r2SCAN+rVV10 gives a monoclinic Sr2Ru3O10(100)/TiSi2(001) [Cmcm] junction an ideal work of separation (W_sep) of 2.63 J m-2, a smallest cross-interface atomic separation of 1.63 angstrom and a contact potential difference Φ(Sr2Ru3O10) − Φ(TiSi2) of -0.399 eV. r2SCAN+rVV10 gives Fm-3m NaF(100) on F-43m ErNiSb(100) an ideal work of separation (W_sep) of 0.483 J m-2, a smallest cross-interface atomic separation of 2.41 angstrom and an interface dipole barrier of -2.56 eV. r2SCAN+rVV10 gives P42/mnm TiO2(110) on Cmcm BaZnOS(110) an ideal work of separation (W_sep) of 1.68 J m-2, a smallest cross-interface atomic separation of 1.93 angstrom and an interface dipole barrier of 1.37 eV. r2SCAN+rVV10 gives a cubic TiIr3(110)/cubic GaP(110) junction (remark: this method failed a lab check: work of separation) an ideal work of separation (W_sep) of 3.61 J m-2.